Calculated properties

At the r2SCAN level, trigonal TiAl2ZnN4 [P3m1, No. 156] shows a density of 4.41 g/cm^3 and a cohesive energy Ec of 5.38 eV/atom. At the r2SCAN level, Na3NiH5 [Cmcm] shows a calculated Eg (direct) of 1.29 eV.